First-principles data

stannous phosphate (#14)
functional: HSE06
calculated least direct gap: 4.65 eV

SrMg₅Bi₄ (#164)
functional: HSE06
calculated least direct gap: 0.67 eV